Compound; Theory; Remark; Result
AlCl2I adsorbed on Al/Rh-terminated RhAl(110); rev-vdW-DF2; "a pose with a barely broken bond is lower; some starts fell apart, so it may be short-lived"; "minimum bond length from adsorbed-species aluminum to surface rhodium 2.40 Å; minimum Al-Al bond length between adsorbate and surface 2.98 Å; minimum bond length from adsorbed-species chlorine to surface aluminum 2.52 Å; minimum bond length from adsorbed-species chlorine to surface rhodium 2.73 Å; minimum bond length from adsorbed-species iodine to surface rhodium 2.77 Å; maximum Al-Cl bond length within the adsorbate 2.48 Å"
AlCl* on Rh(111); rev-vdW-DF2; -; "minimum bond length from adsorbed-species aluminum to surface rhodium 2.46 Å; aluminum–chlorine bond length in the adsorbate 2.10 Å"